DFT results

Compound; Space group; Case; Method; Remark; Energy of formation [eV per atom]
YSc2Al3N6; No. 12; -; PET-OMAD-S (machine-learned potential); -; -1.43
AuCu3Sn4; C2/m; -; MACE-MPA-0 (machine-learned potential); -; -0.06
CdZnO2; No. 160; -; LDA; -; -1.45
Ba3ZrTi2O9; No. 38; -; MACE-MPA-0+D3(BJ) (machine-learned potential); -; -3.35
Sc2CO; No. 187; -; SevenNet-0 (machine-learned potential); -; -1.77
SbB3N4; No. 38; -; MACE-MPA-0 (machine-learned potential); doubtful: it includes the strain energy of another functional's geometry; -0.19
YNi4Al; No. 187; -; PBE; -; -0.47
CdSnSeTe; No. 46; -; LDA; doubtful: it includes the strain energy of another functional's geometry; -0.22
In3GaSe4; No. 65; -; WC; doubtful: it includes the strain energy of another functional's geometry; -0.43
PbC; No. 166; -; LDA; -; 1.03
MoIrSi; No. 216; -; PET-OMat-S (machine-learned potential); -; -0.27
Mn3PtCu2Sb3; No. 156; -; PET-OMat-S (machine-learned potential); -; -0.07
CuBaGaF6; P312; -; PBE; -; -2.65
Bi3InN4; No. 139; -; PBEsol; -; 0.60
Mg3S2Se; No. 156; -; MACE-MPA-0 (machine-learned potential); -; -1.35
HgPbSe2; No. 123; -; r2SCAN; doubtful: it includes the strain energy of another functional's geometry; -0.35
C15 HfW2; Fd-3m; -; PBE; -; -0.17
Cd2ZnTe3; No. 8; atomic ordering with Cm symmetry; PET-MAD-S 1.6+D3(BJ) (machine-learned potential); -; -0.54
Ga4P2AsSb; No. 8; -; WC; doubtful: it includes the strain energy of another functional's geometry; -0.27
MoReS2Te2; No. 187; -; r2SCAN; doubtful: it includes the strain energy of another functional's geometry; -0.30
La3ScO6; No. 8; -; LDA; -; -3.77
Zr5C2As3; No. 166; -; PBE; doubtful: it includes the strain energy of another functional's geometry; -0.94
VTi3Si8; Pmm2; -; MACE-MPA-0 (machine-learned potential); -; -0.50
SrDyMn4O7; No. 5; -; PBE+U; -; -2.48
CrPC; No. 166; -; LDA; doubtful: it includes the strain energy of another functional's geometry; 0.42
Li2MnSnS4; No. 121; -; LDA; -; -0.92
MnPt3; No. 123; -; AM05; not the ground state; -0.30
La2Al3In; No. 25; -; LDA; -; -0.48
CsSb2Se6; No. 227; -; SevenNet-0 (machine-learned potential); -; -0.22
ZrSi5C3Ge3; No. 156; -; PET-OMat-S (machine-learned potential); -; 0.13
WNbS2Se2; No. 156; -; optB88-vdW; -; -0.91
Ga4PAsSb2; Cm; -; MACE-MPA-0 (machine-learned potential); -; -0.25